DFT results

Sc2CuSb (space group Amm2) by r2SCAN -> resistivity × MFP, worst axis 26.6 ×10⁻¹⁶ Ω m², spin polarization of the current 8 %
ScMg2Hf (space group P4mm) by r2SCAN -> resistivity × MFP, worst axis 74.9 ×10⁻¹⁶ Ω m²
ScNi2In2 (space group P-3m1) by r2SCAN -> resistivity × MFP, worst axis 21.3 ×10⁻¹⁶ Ω m²
Ba2Ir2In3 (space group C2/m) by r2SCAN -> resistivity × MFP, worst axis 45.1 ×10⁻¹⁶ Ω m²
LaCo6Ga6 (space group Immm) by r2SCAN -> resistivity × MFP, worst axis 25.5 ×10⁻¹⁶ Ω m², spin polarization of the current 17 %
HfNi9Sn2 (space group P4/mmm) by r2SCAN -> resistivity × MFP, worst axis 36.3 ×10⁻¹⁶ Ω m²
Na2Cu2MnS4 (space group C2/m) by r2SCAN -> resistivity × MFP, worst axis 384 ×10⁻¹⁶ Ω m²
BaLaCuSi3 (space group Fmmm) by r2SCAN -> resistivity × MFP, worst axis 43.8 ×10⁻¹⁶ Ω m²